Calculated properties

Pt2CoNi3Cu2Ru8 [I4mm] was studied in DFT (r2SCAN), where its magnetization M equals 0.25 μ_B/atom.

Within DFT (r2SCAN), a RhNi₄(110) slab [I4/m, No. 87] (t_film = 7.9 Å) is found to have a magnetization M of 0.84 μ_B/atom.

Within MS-B86bl, a sheet of SnTaVS6 [Cm] (1 layer) is found to have a magnetization M of 0.22 μ_B/atom.

Within MS1, a (001) film of MnAl2Ge (about 8 Å thick (on the ordered crystal's own axes), with Tl for the outermost Al) is found to have a magnetization M of 0.66 μ_B/atom.

a CoPt₂Ni₃(010) slab [Cm, No. 8] (t_film = 5.3 Å) was studied in hybrid DFT (HSE06) (remark: doubtful: the cells may differ in a second way, such as a distortion that only some of them made, so their differences needn't come from the stated change), where its magnetization M equals 1.04 μ_B/atom.

A (110) film of MnAl4 (about 9 Å thick ({210} on the underlying cubic axes), with Ga for the outermost Al) was studied in DFT (PBEsol), where its magnetization M equals 0.37 μ_B/atom.

The (11-20) surface of LiMnIrO6 [P312] (7.5 Å film) was studied in DFT (PBEsol), where its magnetization M equals 0.19 μ_B/atom.

The (001) surface of Fe2Pt2Ni5 [C2/m] (6.2 Å film) was studied in DFT (PBEsol), where its magnetization M equals 1.11 μ_B/atom.